Computed values

formula & symmetry & case & theory & remark & result \\
\hline
B2Al2P3Sb & Cm & - & DFT-r2SCAN & - & reciprocal of the direction-averaged inverse hole effective mass 0.263 m0; Voigt–Reuss–Hill shear modulus 72.26 GPa; Hill-averaged Young's modulus 175.9 GPa; ν (Hill average) 0.217; HV (empirical estimate) 10.91 GPa \\
B2SbAs & Cm & +1% uniaxial strain along [100] & DFT-r2SCAN & - & reciprocal of the direction-averaged inverse hole effective mass 0.276 m0; strain energy 1.219 meV per atom; uniaxial stress σ (positive in tension) 2.495 GPa \\
scandium copper hafnium nitride (ScCuHf2N4) & Cmcm & - & DFT-PBEsol & doubtful: the gap is so narrow that the bands may be inverted & reciprocal of the direction-averaged inverse hole effective mass 0.671 m0 \\
LiNbO3-type MgTiO3 & R3c & +2.25% uniaxial strain along [1-100], other dimensions held & DFT (LDA) & - & reciprocal of the direction-averaged inverse hole effective mass 1.928 m0 \\
Sr2CdPBi & P21/m & - & DFT-r2SCAN & - & reciprocal of the direction-averaged inverse hole effective mass 0.097 m0 \\
InGaZnO4 & R3m & - & DFT (LDA) & - & reciprocal of the direction-averaged inverse hole effective mass 1.006 m0 \\
BaLuTe2Br & P4/mmm & - & TASK & - & reciprocal of the direction-averaged inverse hole effective mass 0.419 m0 \\
C14H8Se2 & P2_1/c & lattice fixed to that of C14H8S2 & mBEEF & - & reciprocal of the direction-averaged inverse hole effective mass 4.003 m0 \\
strontium zirconium hafnium oxide (Sr2ZrHfO6) & Fm-3m & lattice fixed to that of Sr2ZrTiO6 & mTASK & doubtful & reciprocal of the direction-averaged inverse hole effective mass 1.239 m0 \\
lithium barium copper arsenide (LiBa2CuAs2) & P-6m2 & - & DFT-r2SCAN & - & reciprocal of the direction-averaged inverse hole effective mass 0.164 m0 \\
Si2HCl5 & P2_1/c & - & r2SCAN+D3(BJ) & - & reciprocal of the direction-averaged inverse hole effective mass 2.904 m0 \\
ordered Hf0.75Ti0.25S2 & R-3m & - & DFT (LDA) & - & reciprocal of the direction-averaged inverse hole effective mass 0.298 m0 \\
InGe3O6H3 & R3m & - & DFT-PBEsol & doubtful & reciprocal of the direction-averaged inverse hole effective mass 1.701 m0 \\
YTaN2O & Pmc2_1 & pressurized to 5 GPa & DFT-PBEsol & - & reciprocal of the direction-averaged inverse hole effective mass 1.155 m0 \\
PtSSe & P6_3mc & lattice fixed to that of HfSSe & SCAN+rVV10 & - & reciprocal of the direction-averaged inverse hole effective mass 1.159 m0 \\
Pb5CdSeTe5 & P3m1 & -2.4% biaxial strain in the (0001) plane, other dimensions held & SCAN+rVV10 & - & reciprocal of the direction-averaged inverse hole effective mass 0.152 m0 \\
C12H12N2Se2 & P-1 & - & DFT (LDA) & - & reciprocal of the direction-averaged inverse hole effective mass 1.942 m0 \\
YZrNO2 & I212121 & at 4 GPa & DFT-PBEsol & - & reciprocal of the direction-averaged inverse hole effective mass 1.034 m0 \\
potassium iridium sulfide (KIrS2) & P-3m1 & - & DFT-PBEsol & - & reciprocal of the direction-averaged inverse hole effective mass 0.908 m0; Voigt–Reuss–Hill shear modulus 41.58 GPa; Hill-averaged Young's modulus 105.9 GPa; second-order elastic constant C11 165.9 GPa; second-order elastic constant C12 59.32 GPa \\
lithium gallium selenide & P-4m2 & - & TASK & doubtful & reciprocal of the direction-averaged inverse hole effective mass 0.812 m0 \\
BaLuLiS2Te & Cmcm & - & DFT-PBEsol & - & reciprocal of the direction-averaged inverse hole effective mass 0.412 m0 \\
Ca3In2O5Se & P4/mmm & - & DFT-r2SCAN & - & reciprocal of the direction-averaged inverse hole effective mass 0.935 m0 \\
SrHfSb2O8 & P-3m1 & - & DFT (LDA) & doubtful & reciprocal of the direction-averaged inverse hole effective mass 3.247 m0 \\
indium aluminum tungsten oxide (InAlWO6) & P-31c & -1.2% (11-20) biaxial strain & DFT-r2SCAN & doubtful & reciprocal of the direction-averaged inverse hole effective mass 1.687 m0 \\
Bi2OSe2 & P4/nmm & pressurized to 2 GPa & vdW-DF-cx & doubtful & reciprocal of the direction-averaged inverse hole effective mass 0.241 m0 \\
CaPb3Ge2O8 & C2 & ε_[010] = +1%, uniaxial & r2SCAN+SOC & doubtful & reciprocal of the direction-averaged inverse hole effective mass 1.750 m0 \\
C2I4O2Pt2 & C2/c & -0.75% (001) biaxial strain & r2SCAN+D3(BJ) & doubtful & reciprocal of the direction-averaged inverse hole effective mass 2.007 m0 \\
K3Rb3H4F2 & C2 & - & DFT (LDA) & - & reciprocal of the direction-averaged inverse hole effective mass 1.302 m0 \\
hexagonal SrNiO3 & P63/mmc & +0.8% biaxial strain in the (11-20) plane & DFT-PBEsol & doubtful & reciprocal of the direction-averaged inverse hole effective mass 3.275 m0 \\
calcium magnesium copper phosphide (Ca3Mg2Cu2P4) & P-3m1 & - & DFT-r2SCAN & - & reciprocal of the direction-averaged inverse hole effective mass 0.225 m0; median of the optical transition energies 3.963 eV \\
PbP2O6F2 & P-3 & - & rev-vdW-DF2 & doubtful & reciprocal of the direction-averaged inverse hole effective mass 4.634 m0 \\
BaLaO6I & P312 & - & TASK & - & reciprocal of the direction-averaged inverse hole effective mass 1.481 m0 \\